DFT results

[r2SCAN+rVV10] HgTeSe2 in C2/m, monoclinic: enthalpy of formation = -0.12 eV atom⁻¹
[r2SCAN] Ag4Zr3 in I4/mmm, tetragonal: enthalpy of formation = -0.10 eV atom⁻¹
[r2SCAN+rVV10] TlSn4S8 in C2/m: enthalpy of formation = -0.48 eV atom⁻¹
[HSE06] Mg5SeS4 in R-3m: enthalpy of formation = -1.54 eV atom⁻¹
[r2SCAN+rVV10] gamma-Er2Si2O7: enthalpy of formation = -3.59 eV atom⁻¹
[r2SCAN+U] RuMn2Ba3O9 in Cm, monoclinic: enthalpy of formation = -2.39 eV atom⁻¹
[r2SCAN] Mg7In5 in C2/m: enthalpy of formation = -0.09 eV atom⁻¹
[r2SCAN] LiSrCu in C2/m: enthalpy of formation = -0.01 eV atom⁻¹
[r2SCAN] ThBa2O4 in Pbam, orthorhombic: enthalpy of formation = -3.40 eV atom⁻¹
[r2SCAN+rVV10] GaCdON in Pca21, orthorhombic: enthalpy of formation = -0.97 eV atom⁻¹
[r2SCAN] CaBr4 in C2/m, monoclinic: enthalpy of formation = -1.36 eV atom⁻¹
[r2SCAN+rVV10] AlNdCaO4 in Cmcm, orthorhombic: enthalpy of formation = -3.54 eV atom⁻¹
[HSE06] ZrSrGeO5 in C2/c, monoclinic: enthalpy of formation = -2.85 eV atom⁻¹
[OFR2] Pt3Rh in I4/mmm, tetragonal: enthalpy of formation = -0.02 eV atom⁻¹
[PBEsol] HfCrB4 in Cmmm: enthalpy of formation = -0.73 eV atom⁻¹
[vdW-DF-cx] W2TeS3 in P3m1, trigonal: enthalpy of formation = -0.64 eV atom⁻¹